DFT results

We ran DFT (PBEsol) on diffusion of the pair of substitutional Cl and a vacancy on Si sites along the (114)[1-10] symmetric tilt grain boundary in C11b WSi2 (remark: not checked against measurements) and found that its segregation energy from the same defect in bulk WSi2 (negative if bound) is -2.87 eV.